Calculations on Mn2Pd4InSb (R-3m) with r2SCAN yield an E_form of -0.51 eV per atom.
Calculations on V₄Bi₃LaO₁₆ (C222, No. 21) with r2SCAN yield a valence-band separation Ev1 − Ev2 of 0.12 eV.
With r²SCAN+U, we obtain for Rb2AlNp3O12 (C2/m) an average Bader volume of Rb of 30.4 Å^3, an average Bader volume of Al of 3.2 Å^3, an average Bader volume of Np of 13.8 Å^3 and an average Bader volume of O of 16.0 Å^3.
Calculations on Tutton salt Tl₂Ni(SO₄)₂·6H₂O with r²SCAN+U yield an atomic volume of 10.8 Å3/atom.